Calculated properties

W2Se3Te (space group P3m1) / LDA / computed largest gap near E_F 0.730 eV / computed E_LUMO − E_HOMO 0.730 eV
ordered Hf0.25Ti0.25Zr0.5O2 (space group P-42m) / PBEsol / E_form -3.44 eV/atom
Ca2NI (space group R-3m), (11-20) surface, 5.6 Å thick layer / PBEsol / surface energy σ 0.74 J m-2
TiPtSi2 (space group Pmn21), (010) surface, 11.2 Å film / PBEsol / N(E) within ~0.2 eV of E_F 0.758 states/eV per atom
HfTiN2 (space group P4/nmm), (100) surface, 6.3 Å film / PBEsol / N(E) within ~0.2 eV of E_F 0.533 states/eV per atom
CaTe2 (space group Pa-3), point defect As_Te, 1 in every 16 substituted / mBJ / total spin magnetic moment of the cell 1 μ_B / largest single-site spin moment (m_max) 0.325 μ_B
Bi2Sb2SeTe5 (space group Cm) / SevenNet-l3i5+D3(BJ) (machine-learned potential) / lowest zone-centre optic mode frequency (negative when imaginary) 32.17 1/cm
MgAlInTiN4 (space group P3m1), neutral N vacancy (next to 1 Al, 1 In and 3 Mg), 32-atom cell, from the pure elements / PBEsol / E_form 1.71 eV
Cd4Zn2S3Se3 (space group P3m1) / PBE / cell parameter a 4.168 Å / length of lattice vector c 20.63 Å
ordered MoSe1.5Te0.5 (space group P3m1), neutral point defect F_i, periodic cell with 24 atoms / vdW-DF-C09 (remark: doubtful: the moment doesn't fit the electron count, so bands are partly filled on this k-mesh) / total spin magnetic moment of the cell 0.875 μ_B / largest single-site spin moment (m_max) 0.226 μ_B
AgAs2 (space group Pnnm), (001) surface, 11.3 Å film / PBE / surface energy σ 0.58 J m-2
Fe3Co2Ni (space group P-3m1), (11-20) surface, 8.0 Å film / PBE / surface energy σ 2.06 J m-2